Simulation summary

CaLaCr3O7 (space group No. 4) was studied in PBE+U, where its maximum local spin moment equals 2.910 μB.
Na2FeO3 (space group No. 36) (+1% biaxial strain in the (001) plane, other dimensions held) was studied in LDA+U, where its maximum local spin moment equals 3.210 μB, its ΔE vs. the undeformed cell equals 1.313 meV per atom and its mean in-plane stress σ_∥ (positive = tensile) equals 1.536 GPa.
orthorhombic chromium orthovanadate was studied in HSEsol, where its maximum local spin moment equals 2.878 μB. Experimentally, CrVO4 (Cmcm) has an ordered moment of 2.1 μB (CrVO4 type, for Cr, neutron diffraction).
MnSe (manganese(II) selenide) (space group No. 166) (-2% biaxial strain in the (0001) plane) was studied in PBEsol+U, where its maximum local spin moment equals 4.470 μB.